DFT results

crystal & symmetry & system & functional & remark & result \\
\hline
gaseous W(NO)⁻ & - & triplet, anion of: nitrosyltungsten & ωB97M-V//ωB97X-D3(BJ) & the singlet is spin-contaminated, so the true gap is probably about twice this; a ground state's spin is unsure; spin-contaminated & singlet–triplet splitting ΔE_ST (singlet minus triplet, no ZPE) 0.49 eV \\
C1 Ti1 & Fm-3m, No. 225 & carbon-site gold & DFT-r2SCAN & - & QTAIM atomic charge q(Au) -0.82 e; local magnetic moment on Au 0.0 μB; Ω_rel 17.5 Å3; minimum Au-Ti distance 2.44 Å; minimum Au-C distance 3.07 Å \\
lithium- and niobium-codoped wurtzite GaN, with 16.7% and 16.7% of cation sites occupied, respectively & - & unstressed single-domain crystal, disorder represented by a single Ga32Li8Nb8N48 quasirandom cell & DFT-r2SCAN & not checked against measurements; the gap is narrow, which makes responses unsure & piezoelectric tensor element e33 0.89 C/m²; piezoelectric tensor element e31 -0.35 C/m²; piezoelectric tensor element e15 -0.18 C/m²; e31,f -0.72 C/m² \\
Al1 Ni1 & Pm-3m, No. 221 & platinum diffusion via vacancies, replacing nickel, with a nickel-site vacancy as its partner & optB86b-vdW on r2SCAN geometries & the same calculation in r2SCAN missed its lab check & diffusion activation energy at constant vacancy concentration 2.65 eV \\
gas-phase abstraction Rh(acac)(cod) + H → Rh(CH3C(O)CHC(CH2)O)(cod) + H2 & - & acac: acetylacetonate, cod: 1,5-cyclooctadiene & PW6B95-D3(BJ)//ωB97X-D3(BJ) & the same calculation in ωB97M-V missed its lab check on transition metals' reaction enthalpies & ΔH of reaction at 298 K -43.7 kJ mol⁻¹ \\
alpha-Al2O3 & R-3c, No. 167 & oxygen-site bromine, total magnetization (μB): 0 for q = +5, 1 for q = +4 & DFT-HSE06 & it has rearranged away from the named sites; one charge is never the lowest (negative U); an unsure charge correction; such energies were too low in their lab check & vertical emission energy for recombination of a conduction band electron with the defect in charge state +5 4.71 eV; vertical excitation energy from the VBM to the defect level, initial charge state +5 3.41 eV \\
low-density amorphous InGaZnO4 (5.53 g/cm³) & - & Ga atom (bonded to 4 O; 2.80 Å from the defect) at an O vacancy holding one H (charge +1; as H on metal; the missing O was bonded to 1 In, 1 Ga and 1 Zn; nearest metals Ga at 1.7 Å, Zn at 2.0 Å, In at 2.3 Å, Ga at 2.8 Å and Ga at 3.3 Å) & DFT-r2SCAN & not checked against measurements; a learned potential made the glass; includes a lasting rearrangement of the glass; without the cell's charged background, about 0.2 eV higher per unit of positive charge; with the core hole its sign may differ & Ga 1s BE shift (initial state only) vs. mean Ga BE of the defect-free film 0.59 eV; defect-induced initial-state shift in the Ga 1s binding energy of the same atom 0.12 eV \\
vacancy-compensated Yb-doped Pca2₁ ZrO2, Yb on 12.5% of cation sites and vacancies on 3.12% of O sites & - & unstressed, one Zr28Yb4O62 special quasi-random structure, single-domain, long axis labelled 1, positive 3 along the polarization relative to the fluorite parent phase & DFT-PBEsol & not checked against measurements; uncertain, as one strain is very soft; functionals disagree widely & piezoelectric charge constant d33 -0.6 pm/V \\